[r2SCAN+rVV10] H-covered GaN(0001), neutral P atom on N's site, H on three top atoms in four, 1.05 nm² cell (remark: includes a rearrangement of the surface): Bader charge of the P atom in the fourth atomic layer = -1.17 e